compound, symmetry, case, measured, theory, result
WZrC2, "P-6m2, hexagonal", +2.4% biaxial strain in the (0001) plane, -, DFT-LDA, density of states within about 0.2 eV of the Fermi level 0.643 states/eV per atom; mean Fermi velocity 2.938 10⁵ m/s
BiY3O4Se2, "Amm2, orthorhombic", -1% biaxial strain in the (010) plane, -, DFT (r2SCAN), calculated smallest direct gap 2.557 eV
SiGe15, "P3m1, trigonal", "+2% biaxial strain in the (0001) plane, other dimensions held", -, DFT (PBEsol), calculated band gap 0.00 eV
MoWS4, "Cm, monoclinic", -2.4% biaxial strain in the (100) plane, -, DFT (PBE), hole mass (harmonic mean over directions) 0.829 m_e
B2 HgCa, -, -, -, DFT (r2SCAN), volume 26.6 Å³ per atom
Ti2KCP, "P4mm, tetragonal", -, -, MACE-MPA-0 (machine-learned potential), lowest optical phonon at the zone centre (negative if imaginary) 93.15 cm⁻¹
In2PAs, "P-4m2, tetragonal", -1% biaxial strain in the (110) plane, -, PET-OMAD-S (machine-learned potential), "energy relative to the unstrained cell 1.360 meV/atom; mean in-plane stress, positive in tension -0.799 GPa"
Ni4In3Si3, Pm, -, -, DFT-LDA, formation energy -0.22 eV per atom
GaCo2Fe, "Cmmm, orthorhombic", -, -, SevenNet-0 (machine-learned potential), bulk modulus 171 GPa
LaAlPAs, P3m1, on the lattice of InAlPAs, -, DFT (PBEsol), mean distance to the nearest neighbour 2.442 Å; mean distance from the La site to its 4 nearest neighbours 2.727 Å
As6SSe4Te4, -, sheet, -, DFT (r2SCAN), mean distance to the nearest neighbour 2.551 Å; height between the outermost atoms 6.897 Å; lattice constant a 6.824 Å; lattice constant b 11.77 Å; mean distance from the As site to its 6 nearest neighbours 2.831 Å
AlLaPbO4, "I4mm, tetragonal", -, -, DFT (PBEsol), volume 12.8 Å³ per atom
TiSi2O6, C2, -, -, DFT (PBE), formation energy -2.88 eV per atom
PbCl2, -, "sheet, +1% uniaxial strain along a shortest lattice vector", -, hybrid DFT (HSE06), calculated band gap 4.01 eV
TiHfBiNaO6, "F-43m, cubic", -, -, DFT (PBEsol), formation energy -2.53 eV per atom
CrSi, "P63/mmc, hexagonal", spins ferromagnetic, CrSi (P213): density = 5.43 g/cm³ (pycnometry), DFT (PBE), lattice constant a 4.144 Å; lattice constant c 4.652 Å; density 3.844 g/cm³; mean distance to the nearest neighbour 2.326 Å